First-principles data

[ωB97M-V//ωB97X-D3(BJ)] gas-phase protolysis Pt(MeCp)(CH3)3 + HN(CH3)2 → Pt(N(CH3)2)(MeCp)(CH3)2 + CH4 (remark: this method missed its lab check on transition metals' reaction enthalpies): molar reaction enthalpy ΔrH at T = 298 K = 19.7 kJ mol⁻¹, ΔGr at 1 bar and 100 °C = 41.4 kJ mol⁻¹, ΔGr at 1 bar and 200 °C = 46.4 kJ mol⁻¹, ΔGr at 1 bar and 300 °C = 51.3 kJ mol⁻¹, ΔGr at 1 bar and 400 °C = 56.1 kJ mol⁻¹